crystal	symmetry	case	method	remark	result	measured
Sn₂ZnSr	P2₁/m, monoclinic	(010)-oriented surface, 6.8 Å thin film	DFT-HSE06	-	vacuum work function 4.03 eV	-
CuBa₂O₂F₂	I4/mmm, tetragonal	neutral native oxygen interstitial, supercell of 35 atoms	DFT-r2SCAN	-	electronic density of states near the Fermi level (within about 0.4 eV) 0.153 states/eV per atom	-
Cr₄TaSc	F4̄3m, cubic	titanium substituting for scandium, 1-in-4 replacement	DFT-r2SCAN	-	substitution energy E_sub -0.77 eV	-
AlRbC₂O₆	R3̄, rhombohedral	cadmium substituting for aluminum, 1-in-4 replacement	DFT (LDA)	-	total spin magnetic moment of the cell 1 Bohr magnetons; max. atomic spin moment ms 0.087 Bohr magnetons	-
Sn₄MgTe₅	R3̄m, rhombohedral	(112̄0)-oriented surface, 6.6 Å thin film	PET-MAD-S 1.6 (machine-learned potential)	-	E_surf 0.43 J/m^2	-
Sn₄Au₂Ni	C2/m, monoclinic	-	DFT-PBEsol	-	bulk modulus 87 GPa	-
RuB2	Pmmn	(100) surface, 8.6 Å film	WC	-	electronic density of states near the Fermi level (within about 0.2 eV) 0.294 states/eV per atom	-
Zn₂CdS₃	P6₃mc, hexagonal	aluminum substituting for zinc (site 2 of 2), 1-in-16 replacement	r²SCAN+D3(BJ)	doubtful: the moment doesn't fit the electron count, so bands are partly filled on this k-mesh	total spin magnetic moment of the cell 0.554 Bohr magnetons; max. atomic spin moment ms 0.026 Bohr magnetons	-
AlCsTe₂	C2/c, monoclinic	(100)-oriented surface, 11.1 Å thin film	sX-LDA	-	IP 4.94 eV	-
Y2ZrCo2	Immm	-	DFT-r2SCAN	-	formation energy -0.09 eV per atom	-
CuAsO₄	I4₁md, tetragonal	(100)-oriented surface, 9.5 Å thin film	DFT-PBEsol	-	CBM depth below vacuum 7.38 eV	-
SnAgCl₃	R3̄, rhombohedral	-	DFT-HSE06	-	calculated direct band gap 3.896 eV	-
GaCu₂Pt₅	Pbam, orthorhombic	-	BEEF-vdW	doubtful: it includes the strain energy of another functional's geometry	formation energy -0.26 eV per atom	-
MoTaSi	P6̄2m, hexagonal	(101̄0)-oriented surface, 6.0 Å thin film	r²SCAN+SOC	-	electronic density of states near the Fermi level (within about 0.2 eV) 0.592 states/eV per atom	-
LaAu2Ge2	I4/mmm	Ni substituting for Au, 1 in 10	DFT-r2SCAN	-	unit-cell edge length a 4.445 Å; c-axis length 10.40 Å; mean distance between the dopant and its 4 nearest neighbours 2.420 Å; per-atom volume change ΔV/V0 -1.820 %	-
InBa₅Si₂	Fmmm, orthorhombic	cadmium substituting for indium, 1-in-4 replacement	PET-MAD-S 1.6 (machine-learned potential)	-	substitution energy E_sub 0.62 eV	-
In₅Ag	Cmmm, orthorhombic	(010)-oriented surface, 6.5 Å thin film	DFT-PBEsol	doubtful	vacuum work function 4.27 eV	-
Sc₃GeS₂	-	(001) slab, roughly 11 Å in thickness, a {110} face of the cubic parent, outermost scandium substituted with aluminum	DFT-PBEsol	-	average distance from each atom to its closest neighbor 2.532 Å; vertical distance between the top and bottom atoms 9.427 Å; nearest-neighbour distance from a substitution site to the rest of the slab 2.431 Å	-
SnSc₂O₂	I4/mmm, tetragonal	-	DFT-PBEsol	-	electronic density of states near the Fermi level (within about 0.2 eV) 0.202 states/eV per atom	-
beta-silver aluminium oxide	-	tantalum substituting for aluminum, 1-in-8 replacement	DFT-r2SCAN	-	calculated largest Eg near the Fermi energy 1.041 eV; calculated energy of the lowest unoccupied state relative to the highest occupied state 1.041 eV	undoped AgAlO2 (orthorhombic β, Pna21): band gap = 2.95 eV
Ti3AsN	Cmcm	neutral As vacancy, 30-atom cell, from the pure elements	DFT-r2SCAN	-	ΔEf 3.61 eV	-
CuYbSb₂	-	(100) slab, ca. 13 Å thick	DFT-PBEsol	doubtful	electronic density of states near the Fermi level (within about 0.2 eV) 1.125 states/eV per atom	-
MgCa₃SO₃	Amm2, orthorhombic	-	DFT-r2SCAN	-	cell volume per atom 15.0 Å³ per atom	-
YNb2B6	-	(10-10) film, about 14 Å thick ({11-20} on the underlying hexagonal axes), with Ta for the outermost Nb	DFT-PBEsol	-	electronic density of states near the Fermi level (within about 0.2 eV) 0.232 states/eV per atom	-
Pt₃Se₄Te₂	-	bismuth substituting for platinum (next to 3 Se and 3 Te) in a sheet, 1-in-9 replacement	HISS	-	calculated largest Eg near the Fermi energy 0.837 eV; total spin magnetic moment of the cell 1 Bohr magnetons; max. atomic spin moment ms 0.133 Bohr magnetons	-
Ag4Zn5	I4/mmm	-	DFT-PBEsol	-	calculated Eg 0.00 eV	-
Co3Pt2Ni3	Pmmm	-	PET-OMat-S (machine-learned potential)	-	cell volume per atom 12.2 Å³ per atom	-
SnHgS	P3m1, trigonal	(112̄0)-oriented surface, 9.9 Å thin film	LAK	-	CBM depth below vacuum 3.56 eV	-
IrMnTaTi	F4̄3m, cubic	(110)-oriented surface, 4.3 Å thin film	DFT-PBEsol	-	vacuum work function 4.49 eV	-
Hf2STe3	C2/m	sheet, 1 layer	HSE12	-	calculated direct band gap 0.492 eV	-
Zn3In2Ge3N8	Pm	neutral N vacancy (site 6 of 8), 32-atom cell, from the pure elements	DFT (LDA)	doubtful: it includes the strain energy of another functional's geometry	ΔEf 2.29 eV	-
ZnFeTi₄	P4/mmm, tetragonal	(110)-oriented surface, 8.3 Å thin film	DFT (LDA)	doubtful	vacuum work function 3.68 eV	-